Calculated properties

1. Nb-Pt compound Nb4Pt (C2/m), (100)-oriented surface, 19.9 Å thick layer: PBEsol surface energy 3.31 J/m²
2. Ag2 Se1 Te2(100) (C2/m), 3.5 Å thick layer: PET-OMat-S (machine-learned potential) surface energy 0.20 J/m²
3. Ir-Rh-Co-Al compound IrRhCoAl3 (P4mm), (110)-oriented surface, 4.2 Å thick layer: r²SCAN surface energy 2.22 J/m²
4. magnesium zinc oxide (MgZn3O4) (I4/mmm), (100)-oriented surface, 10.6 Å thick layer: MACE-MPA-0 (machine-learned potential) surface energy 0.68 J/m²
5. Co-Ni-Cu compound CoNiCu2 (R3m), (11-20)-oriented surface, 6.2 Å thick layer: HSE06 (remark: doubtful: it includes the strain energy of another functional's geometry) surface energy 1.50 J/m²
6. CaLa2P (R-3m), (11-20) surface, 6.0 Å film: HISS+SOC (remark: doubtful: it includes the strain energy of another functional's geometry) surface energy 0.81 J/m²
7. Ti-Rh-Co-Zn compound TiRhCoZn (F-43m), (110)-oriented surface, 6.2 Å thick layer: HSE06 (remark: doubtful: it includes the strain energy of another functional's geometry) surface energy 2.44 J/m²
8. manganese gallium oxide (MnGa2O4) (C2/m), (110)-oriented surface, 11.5 Å thick layer: r²SCAN+rVV10 (remark: not the ground state) surface energy 1.31 J/m²